Simulation summary

| formula | space group | method | energy of formation [eV/atom] |
|---|---|---|---|
| AgCuB2Se4 | No. 2 | PET-OMat-S (machine-learned potential) | -0.07 |